DFT results

Q: What does r²SCAN+rVV10 give for a Br atom (bonded to Si of the surface) of reacted HfBr4 (split into Br3ClHf (with Cl from the slab, with no bond to the surface) and Br (on Si)) on Cl-covered Si(100)-p(2×1) with all dimers doubly occupied (one Cl per dimer Si) (θ = 0.85 nm⁻²) (remark: other products may be lower)?
A: The length of the Br-Si bond to the substrate is 2.22 Å and the height relative to the topmost heavy atom of the surface before adsorption is 0.2 Å.